Computed values

Formula, Method, Remark, Result
grain-boundary diffusion of Ti along the Σ11 (113)[1-10] symmetric tilt boundary of fcc Al, RPBE, the same calculation in r2SCAN missed its lab check; may depend on the cell's width, migration activation energy E_m of interstitial(cy) Ti parallel to [1-10] 0.60 eV; migration activation energy E_m of interstitial(cy) Ti parallel to [33-2] 1.30 eV
Ti diffusion along the Σ7 (21-30)[0001] symmetric tilt grain boundary in hcp Ru, r2SCAN, this method missed its lab check; may depend on the cell's width, migration activation energy E_m of interstitial(cy) Ti parallel to [0001] 1.64 eV; migration activation energy E_m of interstitial(cy) Ti parallel to [4-510] 3.91 eV